Simulation summary

Q: What does r2SCAN give for ZrO2 (polar orthorhombic Pca2₁) doped with Gd on 12.5% of the cation sublattice and charge-balanced by vacancies on 3.12% of O sites ((111) thin film under 0% epitaxial strain, equal biaxial, one Zr28Gd4O62 SQS supercell, single-domain, Cartesian 1 along the longest lattice vector of the polar cell, 3 along +P with fluorite as the zero of polarization) (remark: not checked against measurements; a more distorted form of the stress-free polar phase is lower)?
A: The stiffness coefficient C11 is 319 GPa, the stiffness coefficient C22 is 356 GPa, the stiffness coefficient C33 is 370 GPa, the stiffness coefficient C23 is 130 GPa, the stiffness coefficient C13 is 109 GPa and the stiffness coefficient C12 is 131 GPa.

Task: estimate the LDA result for wurtzite-type AlN with calcium substituted on 8.33% and zirconium on 8.33% of the cation sites ((0001) film, ε_xx = ε_yy = +3%, single SQS cell (Al40Ca4Zr4N48), single ferroelectric domain) (remark: not checked against measurements).
Answer: stiffness coefficient C11 288 GPa, stiffness coefficient C12 115 GPa, stiffness coefficient C13 117 GPa, stiffness coefficient C33 199 GPa and stiffness coefficient C44 110 GPa

Q: What does r2SCAN give for Sc/Ta co-substituted Pca2₁ Hf0.5Zr0.5O2 (Sc on 12.5% of cation sites, Ta on 12.5% of cation sites) (mechanically free, single Hf12Zr12Sc4Ta4O64 SQS, monodomain, long axis as 1, polarization as 3, sign of P taken from the fluorite reference) (remark: not checked against measurements)?
A: The stiffness coefficient C11 is 339 GPa, the stiffness coefficient C22 is 391 GPa, the stiffness coefficient C33 is 385 GPa, the stiffness coefficient C23 is 124 GPa, the stiffness coefficient C13 is 92 GPa and the stiffness coefficient C12 is 127 GPa.

Q: What does r2SCAN give for w-Al0.67Sc0.33N:(Hf,C) with Hf substituting 2.08% of cations and C substituting 2.08% of anions (stress-free, Al31Sc16HfCN47 SQS supercell, one configuration, monodomain) (remark: not checked against measurements)?
A: The stiffness coefficient C11 is 308 GPa, the stiffness coefficient C12 is 150 GPa, the stiffness coefficient C13 is 131 GPa, the stiffness coefficient C33 is 201 GPa and the stiffness coefficient C44 is 106 GPa.

Task: estimate the r2SCAN result for Hf0.5Zr0.5O2:Ce (Pca2₁, Ce on 6.25% of cation sites) ((111) thin film under +3% epitaxial strain, equal biaxial, one Hf15Zr15Ce2O64 SQS supercell, single-domain, Cartesian 1 along the longest lattice vector of the polar cell, 3 along +P with fluorite as the zero of polarization) (remark: not checked against measurements).
Answer: stiffness coefficient C11 141 GPa, stiffness coefficient C22 331 GPa, stiffness coefficient C33 337 GPa, stiffness coefficient C23 83 GPa, stiffness coefficient C13 11 GPa and stiffness coefficient C12 27 GPa

Q: What does LDA give for wurtzite Al0.75Sc0.25N doped with O (6.25% of anion sites), charge-compensated by cation vacancies (2.08% of cation sites) (stress-free, Al35Sc12N45O3 SQS supercell, one configuration, monodomain) (remark: not checked against measurements)?
A: The stiffness coefficient C11 is 312 GPa, the stiffness coefficient C12 is 150 GPa, the stiffness coefficient C13 is 126 GPa, the stiffness coefficient C33 is 234 GPa and the stiffness coefficient C44 is 97 GPa.

Task: estimate the PBEsol result for wurtzite-type AlN with zinc substituted on 16.7% and germanium on 16.7% of the cation sites (stress-free, Al32Zn8Ge8N48 SQS supercell, one configuration, monodomain) (remark: not checked against measurements).
Answer: stiffness coefficient C11 346 GPa, stiffness coefficient C12 128 GPa, stiffness coefficient C13 100 GPa, stiffness coefficient C33 355 GPa and stiffness coefficient C44 95 GPa

Q: What does r²SCAN+rVV10 give for the polar Pca2₁ phase of ZrO2 with 12.5 cat.% La and compensating vacancies on 3.12% of O sites, the La filling adjacent cation planes perpendicular to b in turn (fully relaxed Zr28La4O62 supercell, single-domain, x_1 along the long axis and x_3 along P, with P referenced to fluorite) (remark: not checked against measurements; linear only in small strains)?
A: The stiffness coefficient C11 is 298 GPa, the stiffness coefficient C22 is 343 GPa, the stiffness coefficient C33 is 348 GPa, the stiffness coefficient C23 is 125 GPa, the stiffness coefficient C13 is 109 GPa and the stiffness coefficient C12 is 132 GPa.

Task: estimate the r²SCAN+rVV10 result for Lu/Ta co-substituted Pca2₁ ZrO2 (Lu on 6.25% of cation sites, Ta on 6.25% of cation sites) (mechanically free, single Zr28Lu2Ta2O64 SQS, monodomain, long axis as 1, polarization as 3, sign of P taken from the fluorite reference) (remark: not checked against measurements).
Answer: stiffness coefficient C11 370 GPa, stiffness coefficient C22 384 GPa, stiffness coefficient C33 371 GPa, stiffness coefficient C23 125 GPa, stiffness coefficient C13 109 GPa and stiffness coefficient C12 144 GPa

Q: What does r2SCAN give for cation-deficient wurtzite Al0.75Sc0.25N with 6.25% of cation sites vacant to compensate Zr on 18.8% of cation sites (stress-free, Al24Sc12Zr9N48 SQS supercell, one configuration, monodomain) (remark: not checked against measurements)?
A: The stiffness coefficient C11 is 265 GPa, the stiffness coefficient C12 is 159 GPa, the stiffness coefficient C13 is 129 GPa, the stiffness coefficient C33 is 152 GPa and the stiffness coefficient C44 is 114 GPa.

Q: What does LDA give for Hf0.5Zr0.5O2 (polar orthorhombic Pca2₁) doped with Mg on 3.12% of the cation sublattice and charge-balanced by vacancies on 1.56% of O sites ((111) thin film under 0% epitaxial strain, equal biaxial, one Zr16Hf15MgO63 SQS supercell, single-domain, Cartesian 1 along the longest lattice vector of the polar cell, 3 along +P with fluorite as the zero of polarization) (remark: not checked against measurements)?
A: The stiffness coefficient C11 is 392 GPa, the stiffness coefficient C22 is 394 GPa, the stiffness coefficient C33 is 387 GPa, the stiffness coefficient C23 is 135 GPa, the stiffness coefficient C13 is 128 GPa and the stiffness coefficient C12 is 159 GPa.

Q: What does HSE06 give for Pca2_1 ZrO2:(Gd,Ti) with 6.25% Gd and 3.12% Ti on the cation sublattice and 1.56% charge-compensating V_O on the O sublattice (mechanically free, single Zr29Gd2TiO63 SQS, monodomain, long axis as 1, polarization as 3, sign of P taken from the fluorite reference) (remark: not checked against measurements)?
A: The stiffness coefficient C11 is 266 GPa, the stiffness coefficient C22 is 359 GPa, the stiffness coefficient C33 is 365 GPa, the stiffness coefficient C23 is 106 GPa, the stiffness coefficient C13 is 65 GPa and the stiffness coefficient C12 is 90 GPa.

Q: What does PBEsol give for HfO2 (polar orthorhombic Pca2₁) doped with La on 12.5% of the cation sublattice and charge-balanced by vacancies on 3.12% of O sites ((001) thin film under -2% epitaxial strain, equal biaxial, one Hf28La4O62 SQS supercell, single-domain, Cartesian 1 along the longest lattice vector of the polar cell, 3 along +P with fluorite as the zero of polarization) (remark: not checked against measurements; the polar phase is strongly distorted)?
A: The stiffness coefficient C11 is 336 GPa, the stiffness coefficient C22 is 372 GPa, the stiffness coefficient C33 is 397 GPa, the stiffness coefficient C23 is 149 GPa, the stiffness coefficient C13 is 135 GPa and the stiffness coefficient C12 is 161 GPa.

Task: estimate the r2SCAN result for polar orthorhombic (Pca21) Hf0.5Zr0.5O2 with Mg on 6.25% of the cation sites and compensating vacancies on 3.12% of the O sites (stress-free, one quasi-random Hf15Zr15Mg2O62 cell, single domain, axis 1 the long one and 3 along the polarization as counted from fluorite) (remark: not checked against measurements).
Answer: stiffness coefficient C11 341 GPa, stiffness coefficient C22 381 GPa, stiffness coefficient C33 393 GPa, stiffness coefficient C23 129 GPa, stiffness coefficient C13 102 GPa and stiffness coefficient C12 133 GPa

Q: What does LDA give for Y-doped polar orthorhombic (Pca2_1) ZrO2 with Y on 6.25% of cation sites, compensating vacancies on 1.56% and uncompensated vacancies on 3.12% of the O sites (mechanically free, single Zr30Y2O61 SQS, monodomain, long axis as 1, polarization as 3, sign of P taken from the fluorite reference) (remark: not checked against measurements)?
A: The stiffness coefficient C11 is 370 GPa, the stiffness coefficient C22 is 363 GPa, the stiffness coefficient C33 is 344 GPa, the stiffness coefficient C23 is 126 GPa, the stiffness coefficient C13 is 130 GPa and the stiffness coefficient C12 is 158 GPa.

Q: What does HSE06 give for B-doped wurtzite GaN with B on 25% of cation sites (stress-free, Ga36B12N48 SQS supercell, one configuration, monodomain) (remark: not checked against measurements)?
A: The stiffness coefficient C11 is 433 GPa, the stiffness coefficient C12 is 147 GPa, the stiffness coefficient C13 is 109 GPa, the stiffness coefficient C33 is 425 GPa and the stiffness coefficient C44 is 119 GPa.

Q: What does PBEsol give for Hf0.5Zr0.5O2:Ge (Pca2₁, Ge on 6.25% of cation sites) ((111) thin film under -1% epitaxial strain, equal biaxial, one Hf15Zr15Ge2O64 SQS supercell, single-domain, Cartesian 1 along the longest lattice vector of the polar cell, 3 along +P with fluorite as the zero of polarization) (remark: not checked against measurements)?
A: The stiffness coefficient C11 is 333 GPa, the stiffness coefficient C22 is 375 GPa, the stiffness coefficient C33 is 377 GPa, the stiffness coefficient C23 is 132 GPa, the stiffness coefficient C13 is 108 GPa and the stiffness coefficient C12 is 133 GPa.

Q: What does r²SCAN+rVV10 give for Gd-doped wurtzite Al0.67Sc0.33N with Gd on 2.08% of cation sites (stress-free, Al31Sc16GdN48 SQS supercell, one configuration, monodomain) (remark: not checked against measurements)?
A: The stiffness coefficient C11 is 304 GPa, the stiffness coefficient C12 is 149 GPa, the stiffness coefficient C13 is 134 GPa, the stiffness coefficient C33 is 205 GPa and the stiffness coefficient C44 is 101 GPa.

Task: estimate the r²SCAN+rVV10 result for wurtzite-type AlN with beryllium substituted on 12.5% and tin on 12.5% of the cation sites (stress-free, Al36Be6Sn6N48 SQS supercell, one configuration, monodomain) (remark: not checked against measurements).
Answer: stiffness coefficient C11 370 GPa, stiffness coefficient C12 130 GPa, stiffness coefficient C13 107 GPa, stiffness coefficient C33 344 GPa and stiffness coefficient C44 108 GPa

Q: What does r²SCAN+rVV10 give for polar orthorhombic (Pca21) HfO2 ((011) film at -1% biaxial strain, single domain, axis 1 the long one and 3 along the polarization as counted from fluorite) (remark: not checked against measurements)?
A: The stiffness coefficient C11 is 448 GPa, the stiffness coefficient C22 is 436 GPa, the stiffness coefficient C33 is 417 GPa, the stiffness coefficient C23 is 144 GPa, the stiffness coefficient C13 is 136 GPa and the stiffness coefficient C12 is 178 GPa.

Task: estimate the HSE06 result for polar orthorhombic (Pca21) Hf0.5Zr0.5O2 with V on 12.5% of the cation sites and N on 6.25% of the anion sites (stress-free, one quasi-random Hf14Zr14V4O60N4 cell, single domain, axis 1 the long one and 3 along the polarization as counted from fluorite) (remark: not checked against measurements; the polar phase is strongly distorted).
Answer: stiffness coefficient C11 206 GPa, stiffness coefficient C22 375 GPa, stiffness coefficient C33 344 GPa, stiffness coefficient C23 129 GPa, stiffness coefficient C13 42 GPa and stiffness coefficient C12 104 GPa

Q: What does r²SCAN+rVV10 give for In-doped wurtzite AlN with In on 33.3% of cation sites ((0001) film, ε_xx = ε_yy = -3%, single SQS cell (Al32In16N48), single ferroelectric domain) (remark: not checked against measurements)?
A: The stiffness coefficient C11 is 369 GPa, the stiffness coefficient C12 is 167 GPa, the stiffness coefficient C13 is 114 GPa, the stiffness coefficient C33 is 403 GPa and the stiffness coefficient C44 is 79 GPa.

Task: estimate the PBEsol result for wurtzite AlN with B on 4.17% of the cation sites ((0001) film at +2% biaxial strain, one quasi-random Al46B2N48 cell, single domain) (remark: not checked against measurements).
Answer: stiffness coefficient C11 349 GPa, stiffness coefficient C12 110 GPa, stiffness coefficient C13 107 GPa, stiffness coefficient C33 304 GPa and stiffness coefficient C44 120 GPa

Q: What does r²SCAN+rVV10 give for Pca2_1 ZrO2:(Al,Si) with 6.25% Al and 3.12% Si on the cation sublattice and 1.56% charge-compensating V_O on the O sublattice (mechanically free, single Zr29Al2SiO63 SQS, monodomain, long axis as 1, polarization as 3, sign of P taken from the fluorite reference) (remark: not checked against measurements; the polar phase is strongly distorted)?
A: The stiffness coefficient C11 is 300 GPa, the stiffness coefficient C22 is 386 GPa, the stiffness coefficient C33 is 398 GPa, the stiffness coefficient C23 is 140 GPa, the stiffness coefficient C13 is 100 GPa and the stiffness coefficient C12 is 124 GPa.

Q: What does HSE06 give for wurtzite GaN with Li on 12.5% of the cation sites and Ta on 12.5% of the cation sites (stress-free, one quasi-random Ga36Li6Ta6N48 cell, single domain) (remark: not checked against measurements)?
A: The stiffness coefficient C11 is 281 GPa, the stiffness coefficient C12 is 124 GPa, the stiffness coefficient C13 is 87 GPa, the stiffness coefficient C33 is 213 GPa and the stiffness coefficient C44 is 84 GPa.

Task: estimate the r2SCAN result for wurtzite-type AlN with calcium substituted on 16.7% and tin on 16.7% of the cation sites (stress-free, Al32Ca8Sn8N48 SQS supercell, one configuration, monodomain) (remark: not checked against measurements).
Answer: stiffness coefficient C11 282 GPa, stiffness coefficient C12 118 GPa, stiffness coefficient C13 100 GPa, stiffness coefficient C33 264 GPa and stiffness coefficient C44 81 GPa

Task: estimate the r2SCAN result for wurtzite-type AlN with zinc substituted on 12.5% and hafnium on 12.5% of the cation sites (stress-free, Al36Zn6Hf6N48 SQS supercell, one configuration, monodomain) (remark: not checked against measurements).
Answer: stiffness coefficient C11 341 GPa, stiffness coefficient C12 143 GPa, stiffness coefficient C13 120 GPa, stiffness coefficient C33 274 GPa and stiffness coefficient C44 103 GPa

Task: estimate the HSE06 result for wurtzite-type Al0.75Sc0.25N with calcium substituted on 2.08% and silicon on 2.08% of the cation sites (stress-free, Al34Sc12SiCaN48 SQS supercell, one configuration, monodomain) (remark: not checked against measurements).
Answer: stiffness coefficient C11 324 GPa, stiffness coefficient C12 144 GPa, stiffness coefficient C13 128 GPa, stiffness coefficient C33 250 GPa and stiffness coefficient C44 103 GPa

Task: estimate the PBEsol result for w-ZnO (film orientation (0001), biaxial strain +3%, domain state: single) (remark: not checked against measurements).
Answer: stiffness coefficient C11 192 GPa, stiffness coefficient C12 106 GPa, stiffness coefficient C13 98 GPa, stiffness coefficient C33 159 GPa and stiffness coefficient C44 42 GPa

Q: What does r²SCAN+rVV10 give for B-doped wurtzite AlN with B on 16.7% of cation sites ((0001) film, ε_xx = ε_yy = +1%, single SQS cell (Al40B8N48), single ferroelectric domain) (remark: not checked against measurements)?
A: The stiffness coefficient C11 is 413 GPa, the stiffness coefficient C12 is 133 GPa, the stiffness coefficient C13 is 118 GPa, the stiffness coefficient C33 is 382 GPa and the stiffness coefficient C44 is 134 GPa.

Q: What does r2SCAN give for wurtzite AlN doped with Sc (33.3% of all cation sites), with the dopants filling adjacent c-planes in sequence (fully relaxed Al32Sc16N48 supercell, single-domain)?
A: The stiffness coefficient C11 is 312 GPa, the stiffness coefficient C12 is 124 GPa, the stiffness coefficient C13 is 123 GPa, the stiffness coefficient C33 is 271 GPa and the stiffness coefficient C44 is 72 GPa.

Q: What does r²SCAN+rVV10 give for wurtzite Al0.67Sc0.33N with In on 16.7% of the cation sites (stress-free, one quasi-random Al24Sc16In8N48 cell, single domain) (remark: not checked against measurements)?
A: The stiffness coefficient C11 is 283 GPa, the stiffness coefficient C12 is 143 GPa, the stiffness coefficient C13 is 127 GPa, the stiffness coefficient C33 is 206 GPa and the stiffness coefficient C44 is 88 GPa.